Calculated properties

* a-Ga-Zn-O (Ga:Zn = 5:1) containing an H_i defect, simulation cell of 174 atoms, sample ID 1: DD-PBE0 (remark: a learned potential made the glass; the activation energy is too high, to judge by measurements) long-range migration barrier from the lowest-energy site, charge state +1 1.47 eV
* 3C-SiC in F-43m, no. 216, carbon–silicon divacancy (Vac_C–Vac_Si), 3C polytype, charge -1, spin 1/2, about Cs symmetry, nucleus: C with 3 Si at 1.79 to 1.80 Å, 3.3 Å from the atom with the most spin, mean of 2 alike: PBEsol on HSE06 geometries ¹³C Fermi contact term a 33.1 MHz, dipolar part of the ¹³C hyperfine interaction, (A∥ − A_iso)/2 12.9 MHz, integrated spin magnetization in the atom's Voronoi volume 0.153 electrons
* second intermediate in the aqueous cleavage of the Si-H bond of Si(OH)2F-H by OH⁻, 3 further explicit waters, etchant at 1 mol/L, associative path; at this point: with the bond broken and a new group on the center: ωB97M-V/SMD//B3LYP-D4 IAO charge on the central Si atom 1.99 e, IAO charge on the leaving H -0.53 e
* TiSi2 in Fddd, no. 70, freestanding (001) thin film (t = 0.85 nm), a < b < c setting, 4 atomic planes: PBEsol on rescaled r2SCAN geometries electronic density of states at the Fermi energy, N(E_F) 0.643 states/(eV atom)
* α-quartz SiO2, phosphorus–oxygen complex (P_Si–O_i), charge 0, spin 1/2, about C2 symmetry, nucleus: Si with 4 O at 1.61 to 1.62 Å, 3.2 Å from the atom with the most spin, mean of 2 alike: PBEsol on HSE06 geometries (remark: the isotropic part lacks core polarization) isotropic ²⁹Si hyperfine parameter A_iso 4.96 MHz, anisotropic ²⁹Si hyperfine constant b (A∥ = a + 2b) -0.54 MHz
* aqueous C5H10NO2⁺, singlet, protonated at amine N and carboxyl O; ligand, in any protonation state: L-prolinate: ωB97M-V/SMD//B3LYP-D4 with 12 explicit outer waters ⟨Σq_IAO⟩ of the outer waters 0.20 e
* C DB backed by three Si atoms near the interface of SiO2 with the polar faces of 4H-SiC, interface model 4, 0.8 Å into the 4H-SiC from interface 2, the C face, (000-1), of 4H-SiC against SiO2, total charge 0, reaction: C• + H2 → C-H + H: r2SCAN+rVV10 (remark: one path at one site in one model; the products have a lower arrangement; the same calculation in HSE06 missed its lab check) reverse reaction barrier 0.16 eV, total-energy change from initial to final state -0.05 eV
* excess fluorine atom in a-Ti35Al15N50, in one cell, at the most stable site, with nearby atoms Al 1.82, Al 1.97, Ti 2.27 Å away, without zero-point energy: RPBE on rescaled r2SCAN geometries (remark: not checked against measurements; a learned potential made the glass) solution energy per atom at the most stable site relative to F2 gas -4.37 eV
* dipolar dissociation (DD) channel e⁻ + AlH2Cl → Cl⁻ + [AlH2]⁺ + e⁻ (gas phase): CCSD(T)//ωB97X-D3(BJ) (remark: not checked against measurements) thermochemical threshold E_th(0 K) 8.71 eV
* Cu(111) (clean surface), reaction C2H5* + H2 → C2H6 + H* at a full inhibitor layer of iodoethane (bound by EtI → C2H5* + I*; 2.7 per nm²), 10 Pa gas pressure, 1.48 nm² cell: transition-state theory on r2SCAN+rVV10 (remark: this method missed its lab check on layers' densities and losses) log10(k_des/s⁻¹) of the gaseous product at 250 °C 11.1, lg of the reactive collision probability at the surface at 250 °C -6.6
* the fifth transition state in the aqueous cleavage of the Si-N bond of Si(NH2)2(OH)-NHSiH3 (a cluster model of silicon nitride) by H2F3⁻, 3 further explicit waters, etchant at 1 mol/L, associative path; at this point: H transfer: B3LYP-D4/C-PCM length of the Si–N bond to the leaving group 2.002 Å, magnitude of the imaginary wavenumber 959 cm⁻¹
* glassy LaAlO3, reaction La-O + NH3 → La-NH2 + H-O of one molecule with one La-O bond, reaction at one typical 2.33 Å bond, where the attacked La has 7 O ligands and the departing O binds 1 Al and 2 La at 98° and 131° to that bond: r2SCAN on r2SCAN+rVV10 geometries (remark: the same calculation in r2SCAN+rVV10 missed its lab check on reaction energies; a learned potential made the glass; other bonds change too; the search is unsure in glasses with a metal) E(product) − E(empty glass) − E(free molecule) 1.56 eV